## ScZr3O (space group Pm-3m)
DFT-PBEsol results
DOS near E_F (about ±0.2 eV): 0.984 states/eV per atom
Hill-averaged shear modulus G_H: 65.01 GPa
VRH Young's modulus: 166.4 GPa
elastic constant C11: 200.0 GPa
elastic constant C12: 89.04 GPa
elastic constant C44: 72.27 GPa

## Pd3Zn2Al (space group Cmmm)
vdW-DF-C09 results
DOS near E_F (about ±0.2 eV): 0.360 states/eV per atom

## MoPt2Au2 (space group P-3m1), +2% uniaxial strain along [1-100], other dimensions held
vdW-DF3-opt1 results
DOS near E_F (about ±0.2 eV): 0.875 states/eV per atom
energy relative to the unstrained structure: 4.887 meV per atom
σ (uniaxial, tension positive): 5.336 GPa

## Sr4Zn (space group I4/m)
HSEsol results
DOS near E_F (about ±0.2 eV): 1.030 states/eV per atom

## Zr3Ir2AgAl3 (space group P-62m)
hybrid DFT (HSE06) results
DOS near E_F (about ±0.2 eV): 0.165 states/eV per atom

## LiAgCu (space group Imm2)
DFT (LDA) results
DOS near E_F (about ±0.2 eV): 0.260 states/eV per atom

## MgHg2Sn2Se5 (space group R3m)
optB86b-vdW results
DOS near E_F (about ±0.2 eV): 0.206 states/eV per atom

## MoSi2-type Zr2Pd (space group I4/mmm), +1.5% shear strain between [110] and [001]
r2SCAN+SOC results
DOS near E_F (about ±0.2 eV): 0.642 states/eV per atom
avg. Fermi velocity v_F: 4.491 10⁵ m/s
energy relative to the unstrained structure: 0.840 meV per atom
stress in shear: 0.910 GPa